DFT results

At the r2SCAN+rVV10 level, the band of the Si-H stretch of SiH bonded to three Si (one mode per cell) at the reacting site after the step BH3(g) → BH2* + H* (at neighbouring atoms of two dimers in one row (bare Si and bare Si)) on Si(001)-2×1 with adsorbed H on all spectator sites (cell area 2.4 nm²) (remark: the product may have lower forms) shows a ⟨d⟩ of the stretching bonds of 1.487 angstrom and an interatomic force constant along the bond axis, from the Cartesian Hessian of 16.6 eV/Å².

At the HSE level, a Si dangling bond (backed by three C) with added O near the interface of nitrided SiO2 on the polar faces of 4H-SiC (nitrided SiO2/4H-SiC interface 1 (Si face, (0001)), 0.7 Å into the 4H-SiC) (remark: one site in one model; this method missed its lab check) shows a one third of the trace of the 17O hyperfine tensor A, atom with the most spin, charge state 0 of -36.2 MHz.

At the LDA level, P42/nmc tetragonal Hf0.5Zr0.5O2 containing 9.38% aluminum and 9.38% vanadium on the metal sites (no applied stress, one SQS realization with cell contents Hf13Zr13Al3V3O64) (remark: not checked against measurements; the tetragonal cell is distorted, and is tetragonal only on average) shows a calculated Eg (counting any defect levels) of 2.12 eV.

At the r2SCAN+rVV10 level, W(CO)6 adsorbed on bare Pt(111) (coverage 0.94 per nm², reacted: split into WC5O5 (on Pt) and CO (on Pt), 1 W-C bond opened) (remark: this method missed its lab check; other products may be lower) shows an adsorption energy with surface reaction, referenced to the gas-phase molecule (exothermic negative) of -4.03 eV.

At the r2SCAN on HSE06 geometries level, the Al-Be pair (Al_C–Be_C) in cubic diamond (C) (charge 0, spin 1/2, about Cs symmetry, nucleus: C with 3 C at 1.50 to 1.53 Å and 1 Al at 1.87 Å, 2.78 Å from the atom with the most spin, mean of 2 alike) shows a ∫(ρ↑ − ρ↓) dV over the atom's Voronoi cell of 0.071 electrons.

At the HSE level, Bi on Te's site in Mg3CdTe4 (P-43m) (an ordered alloy, with the pure elements as reservoirs) (remark: not checked against measurements) shows a formation energy (EF = Eg/2) of 2.51 eV, a most stable charge state with the Fermi level at midgap of -1 e, a formation energy (charge +3, Fermi level at VBM) of 1.68 eV, a formation energy (charge +2, Fermi level at VBM) of 1.83 eV, a formation energy (charge +1, Fermi level at VBM) of 2.21 eV and a formation energy (charge 0, Fermi level at VBM) of 2.75 eV.

According to r2SCAN on HSE06 geometries, a Re substitutional on Si (Re_Si) in beta-Si3N4 (No. 176) (charge +2, spin 1/2, about Cs symmetry, nucleus: Re with 4 N at 1.84 to 1.87 Å, part of the defect and with the most spin) has a ∫(ρ↑ − ρ↓) dV over the atom's Voronoi cell of 0.643 electrons.

At the HSE level, F on O's site next to La on Hf's site in HfSiO4 (I41/amd) (in its lowest form at each charge) (remark: the supercell may bias an open shell's anisotropy; not checked against measurements) shows a (+1/0) charge transition level above the VBM at -1.5% hydrostatic volume change of 0.268 eV, a (+1/0) charge transition level above the VBM at +1.5% hydrostatic volume change of 0.308 eV, a defect level E(+1/0) − Ev, (001) biaxial strain of -2% of 0.358 eV, a defect level E(+1/0) − Ev, (001) biaxial strain of +2% of 0.226 eV, a (+1/0) charge transition level above the VBM at -1% strain under uniaxial stress along [100], most favorable defect orientation of 0.317 eV and a (+1/0) charge transition level above the VBM at +1% strain under uniaxial stress along [100], most favorable defect orientation of 0.289 eV.